DFT results

A neutral missing S atom in pyrite-type CuS2 (cell size N_atoms = 24) was studied in GGA-PBE, where its maximum atomic displacement in the host lattice equals 0.139 Å.

Within GGA-PBE, neutral interstitial Hf in monoclinic HfO2 (space group P2_1/c, monoclinic) (cell size N_atoms = 24) is found to have a maximum atomic displacement in the host lattice of 0.270 Å.

A neutral interstitial F atom in ordered Hf0.75Ti0.25O2 (space group I-42m, tetragonal) (cell size N_atoms = 24) was studied in GGA-PBEsol, where its maximum atomic displacement in the host lattice equals 0.890 Å.

Within GGA-PBEsol, neutral interstitial Zr in beta-ZrSi (space group Cmcm, orthorhombic) (cell size N_atoms = 24) is found to have a maximum atomic displacement in the host lattice of 2.122 Å.

Within GGA-PBEsol, neutral interstitial N in willemite-II Si3N4 (space group I-43d, cubic) (cell size N_atoms = 56) is found to have a maximum atomic displacement in the host lattice of 0.916 Å.

Within r²SCAN, a neutral interstitial O atom in HfZrTi4N6 (space group P-1, triclinic) (cell size N_atoms = 24) is found to have a maximum atomic displacement in the host lattice of 0.254 Å.

Within rVV10, a neutral Ge interstitial in GeBiSb3Te7 (space group P3m1) (36-atom cell) is found to have a maximum atomic displacement in the host lattice of 0.394 Å.

Within rev-vdW-DF2, a neutral interstitial F atom in MoSeTe (space group P-6m2, hexagonal) (cell size N_atoms = 24) is found to have a maximum atomic displacement in the host lattice of 0.435 Å.

Within r²SCAN, a neutral interstitial O atom in NaAlSi (space group P4/nmm, tetragonal) (cell size N_atoms = 24) is found to have a maximum atomic displacement in the host lattice of 0.323 Å.

A neutral interstitial C atom in hcp Pd (space group P6_3/mmc, hexagonal) (cell size N_atoms = 36) was studied in GGA-PBEsol, where its maximum atomic displacement in the host lattice equals 0.058 Å.

Within GGA-PBEsol, a neutral interstitial H atom in ordered Hf0.5Zr0.5Ge0.5Sn0.5O4 (space group I-4, tetragonal) (cell size N_atoms = 24) is found to have a maximum atomic displacement in the host lattice of 0.176 Å.

A neutral interstitial O atom in SnGeSi (space group P3m1, trigonal) (cell size N_atoms = 24) was studied in r²SCAN, where its maximum atomic displacement in the host lattice equals 0.523 Å.

A neutral Al interstitial in Al3As2Sb (space group P3m1) (24-atom cell) was studied in r²SCAN, where its maximum atomic displacement in the host lattice equals 0.150 Å.

Within GGA-PBE, neutral interstitial O in HfGeO4 (space group Cmmm, orthorhombic) (cell size N_atoms = 24) is found to have a maximum atomic displacement in the host lattice of 0.707 Å.

Neutral interstitial Ga in ordered In0.5Ga0.5P0.5As0.5 (space group R3m, rhombohedral) (cell size N_atoms = 28) was studied in DFT-LDA, where its maximum atomic displacement in the host lattice equals 1.312 Å.

Within GGA-PBE, neutral interstitial Ag in ordered AgCl0.5Br0.5 (space group R-3m, rhombohedral) (biaxial ε_∥ = -1.5% in (0001) ({111} in cubic indices), 28 atoms/cell) is found to have a maximum atomic displacement in the host lattice of 1.357 Å.